Computed values

HfSSe (space group Pnma) | r2SCAN meta-GGA | arithmetic mean of the Voigt and Reuss shear moduli 38.52 GPa | Young's modulus (Voigt–Reuss–Hill average) 100.1 GPa | Voigt-Reuss-Hill Poisson ratio ν_VRH 0.299 | aggregate compressional wave velocity VP 4.231 km/s | polycrystalline transverse sound velocity 2.265 km/s
D03 YMg₃ | PET-OMAD-S (machine-learned potential) | arithmetic mean of the Voigt and Reuss shear moduli 23.36 GPa | Young's modulus (Voigt–Reuss–Hill average) 58.40 GPa | C11 52.91 GPa | C12 31.94 GPa | C44 39.61 GPa | Voigt-Reuss-Hill Poisson ratio ν_VRH 0.250
CuV₂C (space group R-3m) | PET-OMat-S (machine-learned potential) | arithmetic mean of the Voigt and Reuss shear moduli 88.15 GPa | Young's modulus (Voigt–Reuss–Hill average) 223.1 GPa | C11 318.1 GPa | C12 74.52 GPa | C13 103.2 GPa | C33 235.0 GPa
ordered Na₀.₅Li₀.₅CaAs₀.₅P₀.₅ (space group Pm), superlattice period 2 + 2 | PET-OMat-S (machine-learned potential) | arithmetic mean of the Voigt and Reuss shear moduli 20.35 GPa | Young's modulus (Voigt–Reuss–Hill average) 51.45 GPa | Voigt-Reuss-Hill Poisson ratio ν_VRH 0.264 | aggregate compressional wave velocity VP 5.191 km/s | polycrystalline transverse sound velocity 2.939 km/s | Debye temperature derived from elastic moduli 331.2 K
Na3In3Se2S4 (space group C2/m) | PET-OMAD-S (machine-learned potential) | arithmetic mean of the Voigt and Reuss shear moduli 23.65 GPa | Young's modulus (Voigt–Reuss–Hill average) 60.33 GPa | frequency of the highest optical mode at Γ in the computed cell 266.6 cm⁻¹ | energy of mixing ΔE_mix (reference states: NaInSe₂ and NaInS₂, both in space group P-3m1) 6.024 meV atom⁻¹ | Voigt-Reuss-Hill Poisson ratio ν_VRH 0.275 | aggregate compressional wave velocity VP 4.160 km/s
AgCu5Sn2 (space group Amm2) | MACE-MPA-0 (machine-learned potential) | arithmetic mean of the Voigt and Reuss shear moduli 27.18 GPa | Young's modulus (Voigt–Reuss–Hill average) 74.46 GPa | Voigt-Reuss-Hill Poisson ratio ν_VRH 0.370 | aggregate compressional wave velocity VP 3.830 km/s | polycrystalline transverse sound velocity 1.741 km/s | Debye temperature derived from elastic moduli 235.1 K
Zn₂BeS₃ (space group Imm2) | PET-OMAD-S (machine-learned potential) | arithmetic mean of the Voigt and Reuss shear moduli 41.64 GPa | Young's modulus (Voigt–Reuss–Hill average) 106.6 GPa | Voigt-Reuss-Hill Poisson ratio ν_VRH 0.280 | aggregate compressional wave velocity VP 6.026 km/s | polycrystalline transverse sound velocity 3.329 km/s | Debye temperature derived from elastic moduli 426.4 K
C₇Ge₄Si (space group P3m1) | PET-OMat-S (machine-learned potential) (remark: doubtful: the cell is unstable against strain in DFT) | arithmetic mean of the Voigt and Reuss shear moduli 42.35 GPa | Young's modulus (Voigt–Reuss–Hill average) 113.6 GPa | C11 323.0 GPa | C12 100.6 GPa | C13 8.80 GPa | C33 233.3 GPa
W₂NbTaC₃ (space group R3m) | PET-MAD-S 1.6 (machine-learned potential) | arithmetic mean of the Voigt and Reuss shear moduli 116.0 GPa | Young's modulus (Voigt–Reuss–Hill average) 305.7 GPa | C11 450.0 GPa | C12 172.7 GPa | C13 205.4 GPa | C33 446.5 GPa
Al₃Rh (space group Pm-3n) | SevenNet-0 (machine-learned potential) | arithmetic mean of the Voigt and Reuss shear moduli 37.29 GPa | Young's modulus (Voigt–Reuss–Hill average) 102.6 GPa | C11 221.7 GPa | C12 95.25 GPa | C44 25.80 GPa | Voigt-Reuss-Hill Poisson ratio ν_VRH 0.376
Al2In3N5 (space group Imm2) | DFT (PBEsol) | arithmetic mean of the Voigt and Reuss shear moduli 73.96 GPa | Young's modulus (Voigt–Reuss–Hill average) 192.2 GPa | Voigt-Reuss-Hill Poisson ratio ν_VRH 0.299 | empirically estimated Vickers hardness 11.17 GPa | aggregate compressional wave velocity VP 6.634 km/s
ZnAg₂SiTe₄ (space group I-4) | PET-OMat-S (machine-learned potential) | arithmetic mean of the Voigt and Reuss shear moduli 15.83 GPa | Young's modulus (Voigt–Reuss–Hill average) 42.10 GPa | C11 56.60 GPa | C12 35.14 GPa | C13 34.61 GPa | C33 50.28 GPa
HfAgPO₅ (space group C2/c) | r2SCAN meta-GGA | arithmetic mean of the Voigt and Reuss shear moduli 35.57 GPa | Young's modulus (Voigt–Reuss–Hill average) 95.62 GPa | Voigt-Reuss-Hill Poisson ratio ν_VRH 0.344 | aggregate compressional wave velocity VP 4.875 km/s | polycrystalline transverse sound velocity 2.378 km/s
AuCa₂Sb (space group Fm-3m) | PET-OMAD-S (machine-learned potential) | arithmetic mean of the Voigt and Reuss shear moduli 26.94 GPa | Young's modulus (Voigt–Reuss–Hill average) 68.08 GPa | C11 94.32 GPa | C12 24.82 GPa | C44 22.71 GPa | Voigt-Reuss-Hill Poisson ratio ν_VRH 0.264
MnMo₂Fe (space group F-43m) | MACE-MPA-0 (machine-learned potential) | arithmetic mean of the Voigt and Reuss shear moduli 83.03 GPa | Young's modulus (Voigt–Reuss–Hill average) 218.2 GPa | C11 279.3 GPa | C12 153.2 GPa | C44 99.82 GPa | Voigt-Reuss-Hill Poisson ratio ν_VRH 0.314
CaHe₂SnF₆ (space group Fm-3m) | DFT (PBEsol) | arithmetic mean of the Voigt and Reuss shear moduli 24.43 GPa | Young's modulus (Voigt–Reuss–Hill average) 64.37 GPa | C11 151.3 GPa | C12 12.50 GPa | C44 9.95 GPa
SnBaS₃ (space group R-3c) | MACE-MPA-0 (machine-learned potential) | arithmetic mean of the Voigt and Reuss shear moduli 13.70 GPa | Young's modulus (Voigt–Reuss–Hill average) 37.63 GPa | C11 69.78 GPa | C12 49.53 GPa | C13 33.81 GPa | C33 73.98 GPa
K2TaRuO6 (space group Fm-3m) | DFT (PBEsol) (remark: doubtful) | arithmetic mean of the Voigt and Reuss shear moduli 121.3 GPa | Young's modulus (Voigt–Reuss–Hill average) 301.5 GPa | C11 428.9 GPa | C12 78.08 GPa | C44 94.48 GPa | Voigt-Reuss-Hill Poisson ratio ν_VRH 0.242
Pt₃W (space group P4/mmm) | PET-OMAD-S (machine-learned potential) | arithmetic mean of the Voigt and Reuss shear moduli 99.28 GPa | Young's modulus (Voigt–Reuss–Hill average) 266.0 GPa | C11 459.1 GPa | C12 161.7 GPa | C13 212.8 GPa | C33 398.1 GPa
Ag2CdVS2Te2 (space group Fmm2) | PET-OMat-S (machine-learned potential) | arithmetic mean of the Voigt and Reuss shear moduli 11.94 GPa | Young's modulus (Voigt–Reuss–Hill average) 32.93 GPa | Voigt-Reuss-Hill Poisson ratio ν_VRH 0.378 | aggregate compressional wave velocity VP 3.396 km/s | polycrystalline transverse sound velocity 1.502 km/s | Debye temperature derived from elastic moduli 167.5 K
ordered CdS₀.₈Te₀.₂ (space group P3m1) | MACE-MPA-0 (machine-learned potential) | arithmetic mean of the Voigt and Reuss shear moduli 13.56 GPa | Young's modulus (Voigt–Reuss–Hill average) 36.94 GPa | C11 61.51 GPa | C12 36.97 GPa | C13 31.77 GPa | C33 77.01 GPa
CuDyP₂ (space group I-4m2) | PET-OMat-S (machine-learned potential) | arithmetic mean of the Voigt and Reuss shear moduli 60.60 GPa | Young's modulus (Voigt–Reuss–Hill average) 151.2 GPa | C11 180.6 GPa | C12 72.40 GPa | C13 55.96 GPa | C33 171.9 GPa
NbGaO₄ (space group I-4) | DFT (PBEsol) | arithmetic mean of the Voigt and Reuss shear moduli 16.73 GPa | Young's modulus (Voigt–Reuss–Hill average) 45.76 GPa | C44 22.26 GPa | polycrystalline transverse sound velocity 2.580 km/s | Debye temperature derived from elastic moduli 296.2 K
ordered In₀.₆Ga₀.₂Al₀.₂Sb (space group Imm2) | PET-OMAD-S (machine-learned potential) | arithmetic mean of the Voigt and Reuss shear moduli 23.00 GPa | Young's modulus (Voigt–Reuss–Hill average) 59.09 GPa | Voigt-Reuss-Hill Poisson ratio ν_VRH 0.284 | empirically estimated Vickers hardness 3.473 GPa | aggregate compressional wave velocity VP 3.755 km/s | polycrystalline transverse sound velocity 2.061 km/s